Calculations on one impact of a neutral 5 eV H atom on bare MgO(100) (incident along the normal, on a line that passes 1.09 Å from O at the top and 1.11 Å from Mg at the top, slab at 0 K) with r2SCAN molecular dynamics (remark: not checked against measurements; one trajectory, not a mean) yield a relaxed vertical depth of the H left in or on the host, below its highest atom, negative above of 1.2 Å, a number of slab bonds broken and not re-formed between the remaining atoms after relaxation of 1 and a number of bonds formed in the slab between the remaining atoms after relaxation of 0.00.